Ca1 Pd5 (P6/mmm), substitutional titanium on the calcium site, (0001)-oriented, in-plane biaxial strain of +1.6%, 1 of 6 sites doped | PBEsol (remark: doubtful) | substitution energy: 1.70 eV
HfZrTiN3 (P3m1), O substituting for N (next to 3 Hf and 3 Zr), 1 in 12 | PBE | substitution energy: -1.24 eV
molybdenum sulfide selenide (P-3m1), substitutional antimony on the sulfur site (site 1 of 2), sublattice concentration 1/12 | PET-OMat-S+D3(BJ) (machine-learned potential) | substitution energy: 1.93 eV
Ga3 In1 S2 Se2 (P3m1), substitutional aluminum on the indium site, sublattice concentration 1/4 | PET-OMat-S+D3(BJ) (machine-learned potential) | substitution energy: -0.86 eV
S1 Se5 Zn6 (P1), substitutional nitrogen on the selenium site (site 2 of 5), sublattice concentration 1/10 | PBEsol | substitution energy: 2.52 eV
Bi1 Li2 Mg1 (P4/mmm), substitutional antimony on the bismuth site, sublattice concentration 1/8 | PET-OMat-S (machine-learned potential) | substitution energy: -0.34 eV
Ag2 Bi1 O3 (Pc), substitutional palladium on the silver site (site 1 of 4), sublattice concentration 1/8 | PBEsol | substitution energy: -0.76 eV
As1 I1 Mg2 (P3m1), substitutional lithium on the magnesium site (3-fold site), -0.75% biaxial strain in the (0001) plane (indexed on the ordered cell), 1 in 18 | PBE (remark: doubtful: it includes the strain energy of another functional's geometry) | substitution energy: 0.84 eV
Ge1 Si1 Sn2 (P3m1), substitutional boron on the silicon site (next to 1 Ge and 3 Sn), sublattice concentration 1/8 | r2SCAN (remark: doubtful) | substitution energy: 0.72 eV
Ag1 Al1 Rh1 Ru1 (F-43m), substitutional iron on the ruthenium site, sublattice concentration 1/8 | PBE | substitution energy: -0.30 eV
GaAlNP (P3m1), Pb substituting for Ga, 1 in 9 | PBE (remark: doubtful: it includes the strain energy of another functional's geometry) | substitution energy: 3.25 eV
O6 Re1 W1 (P4/mmm), substitutional tantalum on the tungsten site, sublattice concentration 1/4 | BLYP (remark: doubtful: it includes the strain energy of another functional's geometry) | substitution energy: -1.60 eV